First-principles data

Crystal, Symmetry, Case, Method, Remark, Result
BN, F-43m, "Ti on B's site, charge -1, spin 1, about Td symmetry, nucleus: N with 4 B at 1.56 to 1.59 Å, 3.0 Å from the atom with the most spin, mean of 12 alike", DD-PBE0 on HSE06 geometries, -, isotropic hyperfine parameter A_iso of ¹⁴N 0.16 MHz; nitrogen-14 anisotropic hyperfine parameter (A∥ − a)/2 0.20 MHz; site spin magnetisation (Voronoi-cell integration) 0.004 electrons
hexagonal GaN, -, "Ca replacing Ga paired with Mg replacing Ga, charge -1, spin 1/2, about Cs symmetry, nucleus: N with 2 Ga at 1.93 Å, 1 Mg at 2.09 Å and 1 Ca at 2.23 Å, with the most spin", PBEsol on HSE06 geometries, -, isotropic hyperfine parameter A_iso of ¹⁴N 15.3 MHz; nitrogen-14 anisotropic hyperfine parameter (A∥ − a)/2 25.0 MHz; ¹⁴N nuclear quadrupole coupling constant 2.40 MHz; site spin magnetisation (Voronoi-cell integration) 0.544 electrons
wurtzite AlN, P6_3mc, "Au replacing Al, charge +2, spin 1, about C3v symmetry, nucleus: N with 4 Al at 1.87 to 1.90 Å, 2.91 Å from the atom with the most spin, mean of 6 alike", r2SCAN on HSE06 geometries, in a test radical the isotropic part was over 25% off the all-electron value, isotropic hyperfine parameter A_iso of ¹⁴N 1.76 MHz; nitrogen-14 anisotropic hyperfine parameter (A∥ − a)/2 1.21 MHz